First-principles data

We ran RPBE on substitutional Mo on the Al site at the Σ3 (112)[1-10] symmetric tilt grain boundary of CsCl-type RhAl (0.87 nm² per solute atom) (remark: not checked against measurements) and found that its impurity segregation energy at the most favourable site with respect to a substitutional lattice site in bulk RhAl (negative = exothermic) is -0.59 eV.
We ran GGA-PBEsol on Rh-for-Al substitution at the coincidence-site-lattice interface of RhAl(110) with O-terminated α-quartz SiO2(0001) (1.25 nm² per antisite atom, 10:6 surface unit cells, rotation angle 0°, misfit strains of 0.9% and -1.1% taken up by SiO2) (remark: not checked against measurements; an idealized interface, with no sites tried inside the SiO2; the partner has distorted) and found that its impurity segregation energy at the most favourable site with respect to a substitutional lattice site in bulk RhAl (negative = exothermic) is 0.42 eV.